First-principles data

ordered Ga$_{0.125}$Al$_{0.875}$N (Cm), substitutional Ag impurity at the Al site ($\mathrm{Ag_{Al}}$), ordered alloy, substitution at a 2a site surrounded by 4 nitrogen atoms on average 1.90 Å away, grown to best favour this substitution, with silver and aluminum chemical potentials of 0 and -2.23 eV referenced to the pure elements by r²SCAN with HSE06 band edges (remark: not converged with the cell's size; not checked against measurements) -> formation energy E$_f$ of the defect with charge +2 for a Fermi level at the top of the valence band 5.28 eV, formation energy E$_f$ of the defect with charge +1 for a Fermi level at the top of the valence band 4.89 eV, formation energy E$_f$ of the defect with charge 0 for a Fermi level at the top of the valence band 6.00 eV, formation energy E$_f$ of the defect with charge -1 for a Fermi level at the top of the valence band 7.91 eV, formation energy E$_f$ of the defect with charge -2 for a Fermi level at the top of the valence band 10.59 eV, midgap formation energy 5.29 eV
aminated monoclinic HfO2(001), with 3.8 bridging NH2 and 3.8 bridging OH per nm², band of the antisymmetric N-H stretch of NH2 bonded to two Hf (one mode per cell) at the reacting site before the step N-H* + SiMe3(NMe2) → N-SiMe3* + HNMe2, 1.1 nm² cell by DFT (PBEsol) (remark: not checked against measurements; rough, from few k-points) -> IR band intensity per simulation cell (sum over both field directions parallel to the surface) 3.9 km/mol
amorphous Ga-Zn oxide (Ga:Zn = 5:1), Ga atom (bonded to 4 O at 1.82 to 1.96 Å), defect-free, quenched sample 6 by DFT (r2SCAN) (remark: such values missed their lab check; a learned potential made the glass) -> gallium-71 quadrupolar coupling C_Q -32.9 MHz, EFG asymmetry parameter η 0.83
amorphous In-Zn oxide (In:Zn = 1:2), O atom (neighbours Zn at 1.92 Å (which has 4 O), Zn at 2.13 Å (5 O), In at 2.19 Å (6 O), In at 2.24 Å (5 O)), defect-free, quenched sample 4, 1 eV broadening, energy scale calibrated to ZnO's measured peak by LAK with a full core hole on r²SCAN geometries (remark: such values missed their lab check; a learned potential made the glass) -> X-ray absorption onset E$_{onset}$ at the O K edge (0.25 Mb criterion) 531.68 eV, O K-edge absorption centroid position in the 528–548 eV window 538.41 eV, energy of the 1st of 4 peaks in the oxygen K-edge X-ray absorption spectrum 534.4 eV, O K-edge XAS peak position (peak 2 of 4) 538.7 eV, O K-edge absorption peak energy (3rd of 4 peaks) 541.1 eV, O K-edge NEXAFS peak position (4th of 4) 547.3 eV
a shorted capacitor of wurtzite Al0.86B0.14N (0001) between Mo-ended MoN(0001) electrodes, 8 cation planes thick, ordered alloy with zigzag chains of the rarer cation, NiAs-type MoN strained to fit the film, single domain by r²SCAN+rVV10 (remark: not checked against measurements; the electrode is strained by up to 6.4%; an interface reacted) -> ratio of the out-of-plane polarization in the middle of the film to that of the bulk 101 %
trigonal tellurium, Ar interstitial ($\mathrm{Ar_{i}}$) by r²SCAN+rVV10 -> nearest-neighbour Ar–Te distance, charge state 0 3.09 angstrom
(La, Ta) co-doped monoclinic HfO$_2$ (P21/c) with 6.25% La and 6.25% Ta on the cation sites, coherent with the (001) plane of the polar phase at -2% biaxial strain, in its own most stable orientation, one SQS supercell (Hf$_{28}$La$_2$Ta$_2$O$_{64}$) by DFT (LDA) (remark: not checked against measurements) -> energy relative to the polar orthorhombic Pca2_1 film -15.0 meV per formula unit
the reaction CH3CH2I* → CH2CH2I* + H* on Ir(111) precovered with 2.9 CH2CHCH2 per nm², 1.03 nm² cell by RPBE//rev-vdW-DF2 (remark: the layer rearranges into a higher form than its reference, and a lower one may exist; any barrier to entering the layer is left out; further bonds break past the saddle; the top lies below the separated reactants or products) -> transition-state energy referenced to the vapor-phase reactant 1.33 eV
pristine TiN (100) facet, surface Ti atom (bonded to 5 N, and to N of the adsorbate; level with the adsorbate-free surface's top heavy atom; one of 3 alike) beside the adsorbed product of the step ZrCp(NMe2)3 → Zr(C5H5)(NMe2)2* + NMe2*, adsorption density 0.86 nm⁻² by PBEsol ΔSCF on r²SCAN+rVV10 geometries (remark: its lab check passed, but had no case like this; the program warned about the relaxation's electronic state; the product may have lower forms) -> ΔBE(Ti 2p3/2) vs. the substrate peak 0.07 eV
gallium(III) arsenide (GaAs), Si–Cu complex ($\mathrm{Si_{As}}$–$\mathrm{Cu_{Ga}}$), lowest-energy configuration for each charge state by hybrid DFT (HSE06) (remark: the pair may not be bound) -> minimum eigenvalue of the elastic dipole tensor P(q = -2), electron chemical potential at the VBM (positive for a defect that expands the host) -6.6 eV, middle principal elastic dipole moment at charge -2, Fermi level at VBM (sign convention: positive expands the crystal) 0.3 eV, largest elastic dipole eigenvalue at charge -2, Fermi energy at the valence-band maximum (positive if the lattice expands) 0.3 eV
CH$_3$CHCH$_2$* → CH$_2$CHCH$_2$* + H* on the Ni-terminated δ-Ni$_2$Si(100) surface (b < a < c setting) with 13.4 Si/nm² preadsorbed, slab cell with a surface area of 1.05 nm² by harmonic transition-state theory on rev-vdW-DF2 (remark: this method missed its lab check on clean surfaces' barriers; the surface itself rearranges; the barrier may be too high, as the path starts above the reactants' lowest state) -> log10(k$_f$/s⁻¹) at 200 °C -0.1, log10(k$_f$/s⁻¹) at 300 °C 2.3, log10(k$_f$/s⁻¹) at 400 °C 4.0, base-10 logarithm of the per-site reverse rate constant in s⁻¹ at 300 °C and unit coverages 1.7
the reaction Pt(CH3)3(Cp)* + H* → Pt(CH3)3* + CpH* on Pt(111) by RPBE//rev-vdW-DF2 (remark: only an estimate, as no saddle converged) -> barrier height from the separately adsorbed reactants 0.79 eV
gas-phase abstraction pathway from RuH$_2$(PF$_3$)$_4$ + H to RuH(PF$_3$)$_4$ + H$_2$ by PBE0-D3(BJ)//ωB97X-D3(BJ) (remark: the same calculation in ωB97M-V missed its lab check on activation energies) -> enthalpic barrier at 298 K from infinitely separated reactants along the doublet reaction path -4.9 kJ/mol
zinc(II) oxide (ZnO), substitutional Ir impurity at the Zn site ($\mathrm{Ir_{Zn}}$), charge +2, spin 1/2, about Cs symmetry, nucleus: O with 1 Ir at 1.92 Å and 3 Zn at 2.03 to 2.11 Å, 1.92 Å from the atom with the most spin by hybrid DFT (HSE06) (remark: sensitive to the k-mesh) -> ¹⁷O Fermi contact term -24.5 MHz, anisotropic ¹⁷O hyperfine coupling constant b (A∥ = a + 2b) -16.4 MHz, ¹⁷O C$_Q$ 5.30 MHz, EFG asymmetry parameter η 0.13, N↑ − N↓ in the atom's Voronoi cell 0.090 electrons, s-orbital spin population in the atom's PAW sphere 0.003 electrons
hexagonal lanthanum(III) oxide (P$\bar{3}$m1), substitutional Co impurity at the La site ($\mathrm{Co_{La}}$), net magnetization 3 μB (q = -1), 2 μB (q = -2), metastable geometry for q = -2 by DFT (r2SCAN) (remark: it has rearranged away from the named sites; such values missed their lab check) -> lattice relaxation energy in charge state -1, starting from the relaxed structure of charge state -2 1.45 eV
clean (110) facet of InAs, etch step *AsH + HF(g) → F (on 1 In) + *AsH-H (HF splitting its H-F bond; once the site has reacted with 1 HF), A$_{cell}$ = 1.57 nm² by r²SCAN+rVV10 (remark: the saddle covers only a later part of the step) -> As-H distance at the transition state (a bond that the reaction forms) 1.62 Å, scissile F–H bond length in the transition structure 1.40 angstrom
Pca2₁ HfO$_2$ with Mg on 3.12% and Ta on 6.25% of the cation sites, no applied stress, one SQS realization with cell contents Hf$_{29}$Ta$_2$MgO$_{64}$ by DFT (r2SCAN) -> mean static k value at fixed strain 22.2, ε$_{aa}$(0) at fixed strain, a being the long axis 19.6, strain-clamped static dielectric constant ε$_{bb}$ 24.4, clamped static relative permittivity along the polar axis c 22.6
aluminium nitride (AlN), vacancy–S complex ($\mathrm{V_{Al}}$–$\mathrm{S_{N}}$), net magnetization 2 μB (q = 0), 1 μB (q = -1), metastable geometry for q = -1 by HISS + one-dimensional multiphonon theory with HSE06 coupling (remark: from an extrapolated curve; other routes probably dominate; such values missed their lab check badly, and real capture can be far faster) -> direct multiphonon hole capture cross-section at 300 K, charge state -1 2.9e-20 cm²
pristine C54 TiSi$_2$(001), surface Si atom (bonded to 2 Si and 4 Ti, and to Si of the adsorbate; 0.1 Å above the adsorbate-free surface's top heavy atom) beside intact adsorbed Si(OEt)4, adsorption density 0.64 nm⁻² by PBEsol ΔSCF on r²SCAN+rVV10 geometries (remark: its lab check passed, but had no case like this; the thin slab distorts; the surface is metastable, as it has a lower form) -> binding energy of the Si 2p3/2 photoemission line (zero at the Fermi level, calibrated using one measured line) 99.26 eV, ΔBE(Si 2p3/2) vs. the substrate peak 0.10 eV
a (001) superlattice of perovskite SrTiO3 and SrZrO3, 2 and 2 cation planes in turn, stress-free, space group Pmc21, pseudocubic axes a ≤ b, single domain at 0 K and fixed strain by DFT (PBEsol) (remark: the same calculation in r2SCAN+rVV10 missed its lab check; the cell is polar, so this may be a frozen ferroelectric's response; omits the quantum motion that keeps real SrTiO3 non-polar) -> secant permittivity along the layer normal between ±1 MV/cm 56.9, out-of-plane ΔP at E = 1 MV/cm 4.95 μC/cm², stored energy density U at 1 MV/cm along the stacking direction 2.47 J/cm³
monoclinic ZrO2 (P21/c), Nb on Zr's site next to interstitial F, charge +1, spin 1/2, about C1 symmetry, nucleus: Zr with 7 O at 2.07 to 2.29 Å and 1 F at 2.25 Å, 2.22 Å from the atom with the most spin by hybrid DFT (HSE06) (remark: a lower, rearranged state exists; the isotropic part is numerically unsure by about 3 MHz; the isotropic part lacks core polarization) -> isotropic hyperfine parameter a for zirconium-91 3.65 MHz
diffusion of the interstitial O along the coincidence interface of RuAl(110) with Ti-terminated TiN(111), matched at 13:21 surface cells, rotated by 11.3°, TiN strained by 1.7% and -1.2% by DFT (r2SCAN) (remark: this method missed its lab check; an idealized interface) -> E$_{seg}$ relative to the same defect in bulk RuAl (negative = bound) -2.33 eV
low-density a-InGaZnO$_4$ (ρ = 5.24 g/cm³), O atom (bonded to 1 In and 2 Ga; 2.81 Å from the defect) at an O vacancy with one H 2.8 Å away (charge -1; as H on metal; the missing O was bonded to 2 Ga and 2 Zn; the metals nearest to the vacant site are Ga at 1.5 Å, Ga at 1.6 Å, Zn at 2.5 Å, Zn at 2.8 Å and Ga at 3.6 Å) by LAK on r²SCAN geometries (remark: such values missed their lab check; a learned potential made the glass; metals trap two of the electrons, and in HSE06 such forms are almost never as stable as charge +1) -> C_Q (e²qQ/h) of ¹⁷O 4.13 MHz
bare (0001)-oriented Ru, band of the symmetric W-F stretch of F bonded to Ru and W (one mode per cell) at the reacting site after the step WF5* → WF4* + F* (earlier: WF6 dissociates at its bond to F), 1.0 nm² per periodic cell by rev-vdW-DF2 (remark: such values missed their lab check in r2SCAN+rVV10; the product may have lower forms) -> vibrational frequency in the harmonic approximation 536 cm^-1
surface reaction AlI$_3$(ads) → AlI$_2$(ads) + I(ads) on Al/Ni-terminated NiAl(110) initially covered with PF$_3$ at 3.2 per nm², slab cell with a surface area of 0.94 nm² by rev-vdW-DF2 (remark: this method missed its lab check on clean surfaces' barriers; the saddle has no imaginary mode on a rigid slab; the layer rearranges into a higher form than its reference, and a lower one may exist; any barrier to entering the layer is left out; an earlier saddle may be higher) -> transition-state energy referenced to the vapor-phase reactant -1.30 eV
alpha-quartz silicon dioxide (P3$_2$21), Sn–S complex ($\mathrm{Sn_{Si}}$–$\mathrm{S_{O}}$), charge -1, spin 1/2, about C1 symmetry, nucleus: O with 1 Si at 1.59 Å and 1 Sn at 2.01 Å, 2.01 Å from the atom with the most spin by PBEsol on HSE06 geometries -> ¹⁷O Fermi contact term -104 MHz, anisotropic ¹⁷O hyperfine coupling constant b (A∥ = a + 2b) -23.9 MHz, ¹⁷O C$_Q$ 3.62 MHz, N↑ − N↓ in the atom's Voronoi cell 0.156 electrons
elemental silver (Ag) (Fm$\bar{3}$m), Bi substituting for Ag at the (111) coherent twin boundary, vs. its position in the bulk host by PBEsol on rescaled r²SCAN geometries (VASP) (remark: not checked against measurements) -> segregation energy in a hexagonally stacked layer 0.0 Å from the fault centre -0.043 eV, E$_{seg}$ (cubic stacking, 2.4 Å from the fault midplane) -0.031 eV
amorphous mixed oxide of indium, gallium and zinc in the atomic proportions 3:1:1, In atom (bonded to 6 O; 3.54 Å from the defect) at an O vacancy holding one H (charge -1; as H on metal; the missing O was bonded to 3 In and 1 Zn; nearest metals In at 2.0 Å, Zn at 2.2 Å, In at 2.3 Å, In at 2.3 Å and Ga at 3.0 Å) by DFT (r2SCAN) (remark: such values missed their lab check, which had only other elements; a learned potential made the glass; it may ionize in a larger cell; metals trap two of the electrons, and in HSE06 such forms are almost never as stable as charge +1; includes a lasting rearrangement of the glass) -> ¹¹⁵In C_Q -114 MHz, EFG asymmetry parameter η 0.48
aqueous conversion of [TiCl5(H2O)]²⁻ (octahedral, doublet) to [TiCl5]²⁻ (trigonal bipyramidal, doublet), H₂O(l) used to balance the equation by ωB97M-V/SMD//B3LYP-D4 with no outer waters (remark: not checked against measurements) -> standard ΔG at 25 °C 15.1 kJ/mol
HfSiO4 (I41/amd), F on O's site next to Si on Hf's site, in its lowest form at each charge by DFT (r2SCAN) (remark: not checked against measurements) -> minimum eigenvalue of the elastic dipole tensor P(q = -1), electron chemical potential at the VBM (positive for a defect that expands the host) 9.4 eV, middle principal elastic dipole moment at charge -1, Fermi level at VBM (sign convention: positive expands the crystal) 14.1 eV, largest elastic dipole eigenvalue at charge -1, Fermi energy at the valence-band maximum (positive if the lattice expands) 16.6 eV
perovskite SrZrO3 with 1 Zn for Sr in 8 formula units, stress-free, space group Pm by HSE06 on r²SCAN+rVV10 geometries (remark: not checked against measurements) -> computed band-gap energy 5.36 eV
CaTiO$_3$ (perovskite, 8 f.u. cell, 1 In in place of Ti, 1 F in place of O), lowest-energy configuration found, zero stress, space group P1 by DFT (PBEsol) (remark: not checked against measurements) -> min. optical phonon freq. at Γ (40 atoms/cell, no NAC) 80 cm^-1, max. optical phonon freq. at Γ (40-atom cell, no NAC) 805 cm^-1